First-principles data

Task: estimate the HSE06+rVV10 on r²SCAN+rVV10 geometries result for single Ca atom on free-standing monolayer 1H-MoS2 with a V_MoS6 vacancy complex (one Mo and its six S neighbours missing) (remark: the same calculation in r2SCAN+rVV10 missed its lab check; the empty opening is metastable).
Answer: binding energy (at its deepest site, against the free atom, positive if bound) 5.41 eV, energy relative to the free atom (at the transition state for passing through) -4.87 eV, energy relative to an adatom on the pristine sheet (at its deepest site) -3.86 eV and energy relative to an adatom on the pristine sheet (at the transition state for passing through) -3.33 eV

Task: estimate the HSE06+rVV10 on r²SCAN+rVV10 geometries result for one Pd adatom on defective free-standing monolayer 1T-PtSe2 (one Pt vacancy) (remark: the same calculation in r2SCAN+rVV10 missed its lab check; a much deeper state that heals the lattice may be missing).
Answer: binding energy (at its deepest site, against the free atom, positive if bound) 4.39 eV and energy relative to an adatom on the pristine sheet (at its deepest site) -2.19 eV

Task: estimate the HSE06+rVV10 on r²SCAN+rVV10 geometries result for one platinum atom on an unsupported, defect-free monolayer of 1T-PtS2 (remark: the same calculation in r2SCAN+rVV10 missed its lab check).
Answer: binding energy (at its deepest site, against the free atom, positive if bound) 3.11 eV and energy relative to the free atom (at the transition state for passing through) 0.08 eV

Task: estimate the RPBE on r²SCAN+rVV10 geometries result for Na adatom on a free-standing 1T-PtSe2 monolayer containing a single top-layer Se vacancy (remark: the same calculation in r2SCAN+rVV10 missed its lab check).
Answer: binding energy (at its deepest site, against the free atom, positive if bound) 1.97 eV, energy relative to the free atom (at the transition state for passing through) 0.78 eV, energy relative to an adatom on the pristine sheet (at its deepest site) -0.75 eV and energy relative to an adatom on the pristine sheet (at the transition state for passing through) 2.01 eV

Task: estimate the rev-vdW-DF2 on r²SCAN+rVV10 geometries result for single W atom on freestanding graphene with an alternating N/O-substituted divacancy of 4 rim atoms (remark: the same calculation in r2SCAN+rVV10 missed its lab check; a lower state that displaces an atom of the sheet isn't counted).
Answer: binding energy (at its deepest site, against the free atom, positive if bound) 6.05 eV and energy relative to an adatom on the pristine sheet (at its deepest site) -5.37 eV

Task: estimate the RPBE on r²SCAN+rVV10 geometries result for one Re atom on free-standing monolayer h-BN with a 21.8° tilt boundary of pentagons and heptagons, with B-B bonds (remark: the same calculation in r2SCAN+rVV10 missed its lab check; a second code binds it more weakly).
Answer: binding energy (at its deepest site, against the free atom, positive if bound) 0.94 eV and energy relative to the free atom (at the transition state for passing through) 0.92 eV

Task: estimate the r²SCAN+rVV10 result for Mn adatom on a free-standing 1T-SnS2 monolayer containing a single top-layer S vacancy (remark: this method missed its lab check; a lower state that displaces an atom of the sheet isn't counted).
Answer: binding energy (at its deepest site, against the free atom, positive if bound) 4.31 eV, energy relative to bulk Mn (at its deepest site) -0.85 eV and energy relative to an adatom on the pristine sheet (at its deepest site) -1.03 eV

Q: What does rev-vdW-DF2 on r²SCAN+rVV10 geometries give for one Pd atom on free-standing monolayer 1T-PtS2 with one S vacancy in the upper face (remark: the same calculation in r2SCAN+rVV10 missed its lab check)?
A: The binding energy (at its deepest site, against the free atom, positive if bound) is 4.21 eV, the energy relative to the free atom (at the transition state for passing through) is -0.67 eV, the energy relative to an adatom on the pristine sheet (at its deepest site) is -1.76 eV and the energy relative to an adatom on the pristine sheet (at the transition state for passing through) is 1.77 eV.

Q: What does r²SCAN+rVV10 give for single-atom In on a suspended graphene sheet with a 4N-substituted divacancy rim (remark: this method missed its lab check)?
A: The binding energy (at its deepest site, against the free atom, positive if bound) is 4.07 eV, the energy relative to the free atom (at the transition state for passing through) is -2.83 eV, the energy relative to bulk In (at its deepest site) is -1.43 eV, the energy relative to bulk In (at the transition state for passing through) is -0.19 eV, the energy relative to an adatom on the pristine sheet (at its deepest site) is -3.13 eV and the energy relative to an adatom on the pristine sheet (at the transition state for passing through) is -1.89 eV.

Q: What does RPBE on r²SCAN+rVV10 geometries give for one Fe atom on free-standing monolayer 1T-PtS2 with two S vacancies, one in each face and as close as they can be (remark: the same calculation in r2SCAN+rVV10 missed its lab check; the empty opening is metastable; a lower state that displaces an atom of the sheet isn't counted)?
A: The binding energy (at its deepest site, against the free atom, positive if bound) is 3.45 eV and the energy relative to an adatom on the pristine sheet (at its deepest site) is -1.79 eV.

Task: estimate the rev-vdW-DF2 on r²SCAN+rVV10 geometries result for single Ga atom on free-standing monolayer 1H-WS2 with a V_WS6 vacancy complex (one W and its six S neighbours missing) (remark: the same calculation in r2SCAN+rVV10 missed its lab check; the empty opening is metastable).
Answer: binding energy (at its deepest site, against the free atom, positive if bound) 6.23 eV and energy relative to an adatom on the pristine sheet (at its deepest site) -5.34 eV

Task: estimate the r²SCAN+rVV10 result for isolated Bi atom on a suspended pristine 1H-WS2 monolayer (remark: this method missed its lab check).
Answer: binding energy (at its deepest site, against the free atom, positive if bound) 0.28 eV, energy relative to the free atom (at the transition state for passing through) 8.78 eV, energy relative to bulk Bi (at its deepest site) 2.27 eV and energy relative to bulk Bi (at the transition state for passing through) 11.33 eV

Q: What does PBEsol on rescaled r²SCAN geometries give for a pair of substitutional molybdenum (replacing aluminum) and interstitial nitrogen atoms in Al in Fm-3m (108-site supercell) (remark: not checked against measurements; takes r2SCAN's k-mesh correction, which is too large for this functional; the interaction reaches far, so further shells and periodic images may matter; may not be converged with the k-mesh)?
A: The binding energy (of the most stable configuration found, positive if they attract) is 0.153 eV.

Q: What does RPBE on r²SCAN+rVV10 geometries give for one Nb atom on free-standing monolayer 1H-WSe2 with two Se vacancies, one in each face and as close as they can be (remark: the same calculation in r2SCAN+rVV10 missed its lab check)?
A: The binding energy (at its deepest site, against the free atom, positive if bound) is 4.37 eV, the energy relative to the free atom (at the transition state for passing through) is -1.99 eV, the energy relative to an adatom on the pristine sheet (at its deepest site) is -3.14 eV and the energy relative to an adatom on the pristine sheet (at the transition state for passing through) is -0.77 eV.

Task: estimate the PBEsol on rescaled r²SCAN geometries result for the W_Cu–F_Cu defect pair in Cu in Fm-3m (108-site supercell, 4.59 Å apart, on lattice sites 4.37 Å apart, sharing no host neighbours) (remark: the same calculation in r2SCAN missed its lab check on indium's pairs in Cu and Ag).
Answer: binding energy (positive if they attract) 0.071 eV

Q: What does HSE06+rVV10 on r²SCAN+rVV10 geometries give for one Bi atom on free-standing graphene with a divacancy rebuilt as three pentagons and three heptagons (remark: the same calculation in r2SCAN+rVV10 missed its lab check)?
A: The binding energy (at its deepest site, against the free atom, positive if bound) is 0.93 eV, the energy relative to the free atom (at the transition state for passing through) is 7.72 eV, the energy relative to an adatom on the pristine sheet (at its deepest site) is -0.73 eV and the energy relative to an adatom on the pristine sheet (at the transition state for passing through) is 7.92 eV.

Q: What does r²SCAN+rVV10 give for one Ga atom on free-standing pristine monolayer h-BN (remark: this method missed its lab check)?
A: The binding energy (at its deepest site, against the free atom, positive if bound) is 0.32 eV, the energy relative to the free atom (at the transition state for passing through) is 6.79 eV, the energy relative to bulk Ga (at its deepest site) is 2.71 eV and the energy relative to bulk Ga (at the transition state for passing through) is 9.82 eV.

Q: What does r²SCAN+rVV10 give for one V atom on a free-standing h-BN monolayer with a four-atom vacancy (one N atom plus its three nearest neighbors removed) (remark: this method missed its lab check)?
A: The binding energy (at its deepest site, against the free atom, positive if bound) is 10.08 eV, the energy relative to bulk V (at its deepest site) is -5.17 eV and the energy relative to an adatom on the pristine sheet (at its deepest site) is -9.42 eV.

Task: estimate the RPBE on r²SCAN+rVV10 geometries result for one hafnium atom on an unsupported, defect-free monolayer of 1T-PtS2 (remark: the same calculation in r2SCAN+rVV10 missed its lab check).
Answer: binding energy (at its deepest site, against the free atom, positive if bound) 7.38 eV and energy relative to the free atom (at the transition state for passing through) -4.50 eV

Q: What does r²SCAN give for a pair of substitutional titanium (replacing aluminum) and interstitial carbon atoms in CuAl2 in I4/mcm (θ phase structure, 96-site supercell, 1.94 Å apart, sharing 1 host neighbour, C beside 3 Al) (remark: not checked against measurements; the interaction reaches far, so further shells and periodic images may matter; may not be converged with the k-mesh)?
A: The binding energy (positive if they attract) is 0.046 eV.

Task: estimate the RPBE on r²SCAN+rVV10 geometries result for one Ag atom on free-standing monolayer 1H-WS2 with a vacancy of one W and three of its S neighbours (cut from the upper face) (remark: the same calculation in r2SCAN+rVV10 missed its lab check).
Answer: binding energy (at its deepest site, against the free atom, positive if bound) 1.49 eV, energy relative to the free atom (at the transition state for passing through) -0.98 eV, energy relative to an adatom on the pristine sheet (at its deepest site) -1.45 eV and energy relative to an adatom on the pristine sheet (at the transition state for passing through) -0.95 eV

Q: What does HSE06-D3(BJ) on r²SCAN+rVV10 geometries give for one Br atom on free-standing monolayer h-BN with a four-atom hole (one N and its three neighbours) whose 6 rim atoms are replaced by O (remark: barely checked against measurements; a site away from the opening is lower)?
A: The binding energy (at its deepest site, against the free atom, positive if bound) is 0.26 eV, the energy relative to ½ Br2 (at its deepest site) is 0.89 eV and the energy relative to an adatom on the pristine sheet (at its deepest site) is 0.17 eV.

Q: What does rev-vdW-DF2 on r²SCAN+rVV10 geometries give for one Pd atom on free-standing monolayer 1H-MoSe2 with two neighbouring empty Se columns (remark: the same calculation in r2SCAN+rVV10 missed its lab check)?
A: The binding energy (at its deepest site, against the free atom, positive if bound) is 3.77 eV, the energy relative to the free atom (at the transition state for passing through) is -3.57 eV, the energy relative to an adatom on the pristine sheet (at its deepest site) is -1.60 eV and the energy relative to an adatom on the pristine sheet (at the transition state for passing through) is -1.39 eV.

Q: What does r²SCAN+rVV10 give for one copper atom on an unsupported 1T-HfS2 monolayer with two sulfur vacancies, one on each side, at the closest possible distance (remark: this method missed its lab check)?
A: The binding energy (at its deepest site, against the free atom, positive if bound) is 3.87 eV, the energy relative to the free atom (at the transition state for passing through) is -2.86 eV, the energy relative to bulk Cu (at its deepest site) is 0.26 eV, the energy relative to bulk Cu (at the transition state for passing through) is 1.28 eV, the energy relative to an adatom on the pristine sheet (at its deepest site) is -0.98 eV and the energy relative to an adatom on the pristine sheet (at the transition state for passing through) is 0.03 eV.